Calculated properties

formula, symmetry, case, method, remark, result
rutile TaO2, P42/mnm, "plane: (0 0 1), along: 1 0 0", r²SCAN, -, ideal shear strength of the (001) planes along a 17.9 GPa; shear strain at the peak stress 18 %
BiFeInTe4, Pc, -, r2SCAN+rVV10, -, formation energy -0.2 eV per atom
InAl2TiO6, P-1, -, r2SCAN+U, -, volume 11 Å³ per atom
Cu4FeAl3O8, P-3m1, -, r2SCAN+U, -, magnetic moment 0.0 μB per atom
La2Co2S5, Pnma, -, r2SCAN+rVV10, -, lead of parallel spins over the best other order -44 meV per magnetic atom
ScZn2Ge3, P6/mmm, -, r²SCAN, -, computed band gap 0.0 eV
K2Ag4CdF16, P422, -, derived from DFT (r2SCAN), -, band gap of the r2SCAN run from which G0W0 starts 2.10 eV
GaNbO2, P63/mmc, -, r²SCAN, -, volume 12 Å³ per atom
CoPd7Be8, Pm-3m, -, r²SCAN, the magnetic order is undecided, magnetic moment 0.0 μB per atom
Sr5O3, Pmmn, -, r²SCAN, -, volume 26 Å³ per atom
LiLuScTaO6, R3, -, r²SCAN, -, density 7.06 g/cm³; energy above competing phases 61 meV/atom; cohesive energy 6.85 eV/atom
CuHf2O5, P21, -, r²SCAN, -, density 9.23 g/cm³; energy above competing phases 91 meV/atom; cohesive energy 6.81 eV/atom
Ba2LaWO6, P21/c, -, r2SCAN+U, -, formation energy -3.1 eV per atom
KHf2V3O12, R-3c, -, r2SCAN+rVV10, -, magnetic moment 0.0 μB per atom
Ga3Te2, R3m, -, r2SCAN+rVV10, -, magnetic moment 0.0 μB per atom
AgSc2O2(PO4), P21/c, -, r2SCAN+rVV10, -, volume 12 Å³ per atom
Sr2ThSe4, Pbam, -, r²SCAN, -, volume 31 Å³ per atom
NiInO3, R3, -, r2SCAN+U, -, density 6.79 g/cm³; energy above competing phases 122 meV/atom
Mn3RuGaSb5, R3m, -, r2SCAN+rVV10, the magnetic order is undecided, largest atomic moment 3.93 μB; magnetisation 0.58 T; size of the spin polarisation at Fermi level 30 %; lead of parallel spins over the best other order 0.0 meV per magnetic atom
InSi3N5, Cc, -, r²SCAN, -, density 4.35 g/cm³; energy above competing phases 140 meV/atom; cohesive energy 5.36 eV/atom
Co2Sn2Ge, P-3m1, -, r²SCAN, -, density 8.80 g/cm³; energy above competing phases 205 meV/atom; cohesive energy 3.81 eV/atom; states at Fermi level 0.46 per eV per atom
PdInF5, C2221, -, r²SCAN, -, computed least direct gap 2.11 eV
ArSe2, P21, -, r2SCAN+rVV10, -, volume 31 Å³ per atom
Ru3Te5, P21/c, -, r2SCAN+rVV10, -, computed band gap 0.2 eV
Mg4SiN4, Cmcm, -, r²SCAN, -, formation energy -1.0 eV per atom
Cu3RuO5, P4/nmm, -, r²SCAN, -, largest atomic moment 1.17 μB; magnetisation 0.00 T; lead of parallel spins over the best other order -26 meV per magnetic atom
CaTi2O4, I4122, -, r²SCAN, the magnetic order is undecided, largest atomic moment 0.59 μB; magnetisation 0.00 T
CrNiSi, Pnma, -, GGA-PBEsol, -, bulk modulus 183 GPa
MoAu3P2, P4/mmm, -, r2SCAN+rVV10, -, volume 16 Å³ per atom
NaCaP, P-62m, -, LAK, -, formation energy -0.9 eV per atom
SiO(NO3)2, Fmmm, -, r2SCAN+rVV10, -, density 1.90 g/cm³; energy above competing phases 205 meV/atom; cohesive energy 4.29 eV/atom
Li2Fe2Ru2O9, P3c1, (01-11) surface plane, r²SCAN, may be polar, surface energy 1.4 J/m²